{"formula": "non-crystalline In–Ga–Zn oxide with [In]:[Ga]:[Zn] = 1:3:6", "case": "O atom (bonded to 1 In, 1 Ga and 2 Zn; 2.39 Å from the defect) at an O vacancy holding one H (charge +1; as H on metal; the missing O was bonded to 2 In, 1 Ga and 1 Zn; nearest metals In at 1.8 Å, Zn at 2.2 Å, Ga at 2.2 Å, In at 2.5 Å and Zn at 3.4 Å)", "xc": "DFT-r2SCAN", "remark": "not checked against measurements; a learned potential made the glass; includes a lasting rearrangement of the glass; without the cell's charged background, about 0.2 eV higher per unit of positive charge; with the core hole its sign may differ", "initial-state O 1s binding-energy shift (relative to its element's mean in the defect-free film) [eV]": -0.10, "initial-state O 1s binding-energy shift (relative to the same atom without the defect) [eV]": 0.47}
{"formula": "a-In-Zn-O (cation ratio In:Zn = 2:1)", "case": "O atom (bonded to 2 In and 2 Zn; 3.55 Å from the defect) at an O vacancy holding one H (charge +1; as H on metal; the missing O was bonded to 2 In and 2 Zn; nearest metals In at 2.1 Å, Zn at 2.2 Å, Zn at 2.6 Å, In at 2.6 Å and Zn at 3.3 Å)", "xc": "HSE06 on r2SCAN geometries", "remark": "such values missed their lab check; a learned potential made the glass", "quadrupole coupling C_Q of ¹⁷O [MHz]": 2.93}
{"formula": "isolated Ru⁰–La⁰ atom pair", "case": "lowest electronic state found, relative to the separate atoms", "xc": "scalar-relativistic CCSD(T)", "remark": "not checked against measurements", "interaction energy (0.6 Å apart) [eV]": 1891.2, "interaction energy (0.7 Å apart) [eV]": 1089.1, "interaction energy (0.8 Å apart) [eV]": 664.2, "interaction energy (0.9 Å apart) [eV]": 416.3, "interaction energy (1 Å apart) [eV]": 257.0, "interaction energy (1.1 Å apart) [eV]": 156.5}
{"formula": "aqueous-phase scission of the boron–oxygen bond in B(OH)2-OB(OH)2 (a molecular model for B2O3) by the F⁻ ion", "case": "3 further explicit waters, etchant at 1 mol/L, associative path", "xc": "ωB97M-V/C-PCM//B3LYP-D4", "remark": "this method missed its lab check", "Gibbs energy barrier at 25 °C (largest rise from the reactants or any minimum reached first) [kJ/mol]": 67.3, "log10 of the Eyring rate per bond in s⁻¹ (25 °C, 1 mol/L of etchant)": 1.0}
{"formula": "the reaction Al(Me-amd)Cl* → Al(Me-amd)* + Cl* on Al-terminated RuAl(100)", "case": "Me-amd: N,N'-dimethylacetamidinate", "xc": "RPBE//rev-vdW-DF2", "activation barrier from the adsorbed reactant [eV]": 0.51}
{"formula": "clean copper (111) surface", "case": "trichloro(cyclopentadienyl)hafnium adsorbed on a full inhibitor layer of acetylacetone (enol) (bound by Hacac → C5H7O2* + ½ H2; 2.7 per nm²), less one molecule per cell,, 1.48 nm² cell", "xc": "r2SCAN+rVV10", "remark": "the inhibitors move aside, over an unknown barrier", "shortest distance from the molecule's Cl to the surface's Cu [Å]": 2.54, "shortest distance from the molecule's Hf to the surface's Cu [Å]": 2.84, "height of the precursor's Hf above the undisturbed layer's top heavy atom [Å]": -1.0, "net Bader charge of the adsorbed molecule [e]": -0.29}
{"formula": "isolated Mg⁰–Tl⁰ atom pair", "case": "lowest electronic state found, head-on collision, by centre-of-mass energy", "xc": "scalar-relativistic CCSD(T)", "remark": "not checked against measurements", "distance of closest approach (at 1000 eV) [Å]": 0.564}
{"formula": "the aqueous equilibrium [Ga(CH3N5)(OH)(H2O)4]²⁺ ⇌ [Ga(CH3N5)(OH)2(H2O)3]⁺ + H⁺", "case": "ligand, in any protonation state: 5-aminotetrazolate", "xc": "DLPNO-CCSD(T)/CBS//B3LYP-D4 plus ωB97M-V/SMD solvation with no outer waters and a literature proton hydration energy", "remark": "the same calculation in ωB97M-V/SMD missed its lab check; the method's mean absolute error on like measurements is 4.4 log units", "pKa at 25 °C": 2.2}
{"formula": "t-phase ZrO2 (space group P42/nmc) with 12.5 cation% Y and 6.25 cation% W", "case": "stress-free, one quasi-random Zr26Y4W2O64 cell", "xc": "DFT (LDA)", "remark": "not checked against measurements", "shortest edge of the pseudocubic cell [Å]": 5.057, "middle edge of the pseudocubic cell [Å]": 5.083, "longest edge of the pseudocubic cell [Å]": 5.132}
{"formula": "α-AlF3(01-12) plus one AlF3 unit", "case": "reaction Al(acac)* + F* + Sn(acac)2(g) → Al(acac)2* + SnF(acac)(g) at the added Al atom (originally bonded to 5 F), 1.92 nm² cell", "xc": "HSE06-D3(BJ)//r2SCAN+rVV10", "remark": "not checked against measurements; a state may be metastable", "reaction energy of the ligand's uptake [eV]": -0.99}
{"formula": "aqueous conversion of [MoO3(C6H4NO2)(H2O)]⁻ (distorted octahedral, singlet, ligand bound by 1 carboxyl O and 1 ring N) to [MoO3(C6H4NO2)]⁻ (trigonal bipyramidal, singlet, ligand bound by 1 carboxyl O and 1 ring N)", "case": "balanced by liquid water; ligand, in any protonation state: picolinate", "xc": "ωB97M-V/SMD//B3LYP-D4 with no outer waters", "remark": "not checked against measurements", "standard Gibbs energy change at 25 °C [kJ/mol]": -3.8}
{"formula": "hydroxylated wurtzite ZnO(0001), with 5.6 bridging OH per nm²", "case": "C atom (in C2H6Ga; bonded to 3 H and Ga; one of 2 alike) of reacted GaMe3 (split into C2H6Ga (on O) and CH3 (on Zn)), coverage 0.92 per nm²", "xc": "r2SCAN ΔSCF on r2SCAN+rVV10 geometries", "remark": "its lab check passed, but had no case like this; the slab has an unscreened polarization field; the slab's own field lowers the top's lines by roughly 0.2 eV against the substrate's; other products may be lower", "core-level C 1s binding energy (from the vacuum level of the adsorbate-free surface, calibrated to one measured line) [eV]": 287.27}